DFT results

Calculations on a nanosheet of Sb2Te3 (+2% uniaxial strain in its plane, at right angles to a shortest lattice vector) with PBE yield a valence band maximum below the vacuum level of 4.71 eV.
With PBE, we obtain for a nanosheet of Sc2SeTe2 (remark: doubtful) a valence band maximum below the vacuum level of 5.41 eV.
Calculations on a nanosheet of Al4TeSe2S (+3% biaxial strain in its plane) with PBE+D3(BJ) (remark: doubtful) yield a valence band maximum below the vacuum level of 5.64 eV.
Calculations on a nanosheet of InS (+1.5% uniaxial strain in its plane, at right angles to a shortest lattice vector) with rev-vdW-DF2 yield a valence band maximum below the vacuum level of 6.63 eV.
Calculations on a nanosheet of SnO (-3% uniaxial strain along a shortest lattice vector) with HSE06@PBE yield a valence band maximum below the vacuum level of 6.08 eV.
With PBEsol, we obtain for a nanosheet of WMoO6 (remark: doubtful) a valence band maximum below the vacuum level of 8.21 eV.
Calculations on a nanosheet of PbO (+2% uniaxial strain along a shortest lattice vector, other dimensions held) with rev-vdW-DF2 yield a valence band maximum below the vacuum level of 4.77 eV.
With HSE06, we obtain for a sheet of AlBSb2 a valence band maximum below the vacuum level of 5.15 eV.
With r2SCAN, we obtain for a nanosheet of PtSe2 (+2.4% biaxial strain in its plane) a valence band maximum below the vacuum level of 5.98 eV.
Calculations on a nanosheet of SnSSe (+1.5% uniaxial strain in its plane, at right angles to a shortest lattice vector, other dimensions held) with HSE06@PBE (remark: doubtful) yield a valence band maximum below the vacuum level of 6.92 eV.
Calculations on a nanosheet of Sn3MgO4 with HSE06 (remark: doubtful) yield a valence band maximum below the vacuum level of 5.29 eV.
With PBE, we obtain for a sheet of Mo2SSe3 (-1.5% uniaxial strain along a shortest lattice vector) (remark: doubtful) a valence band maximum below the vacuum level of 5.26 eV.
With PBEsol, we obtain for a sheet of HfS2 (+2% uniaxial strain along a shortest lattice vector) a valence band maximum below the vacuum level of 6.43 eV.
Calculations on a nanosheet of Sb2S3 (+1.6% uniaxial strain along a shortest lattice vector, other dimensions held) with SCAN yield a valence band maximum below the vacuum level of 6.12 eV.
Calculations on a sheet of Bi3SbTe6 (+2% biaxial strain in its plane) with PBEsol yield a valence band maximum below the vacuum level of 5.35 eV.
Calculations on a nanosheet of BiScSeTe2 (+4.8% uniaxial strain along a shortest lattice vector, other dimensions held) with PBE yield a valence band maximum below the vacuum level of 5.52 eV.